Within r²SCAN+U, Lu2MgCrO6 (No. 2) is found to have an electron density of states mass of 8.0 m_e, an effective density of conduction states at 300 K of 5.6e+20 per cm³, a distance to the next conduction band of its spin of 1.53 eV, a hole mass of 5.7 m_e, a hole density of states mass of 8.9 m_e and an effective density of valence states at 300 K of 6.7e+20 per cm³. SrNiRu2O8 (No. 12) was studied in r²SCAN+U shifted to the HSE06 gap, where its refractive index at 589 nm (at 23° from a) equals 2.28, its refractive index at 589 nm (along b) equals 2.44 and its refractive index at 589 nm (at 27° from c) equals 2.45.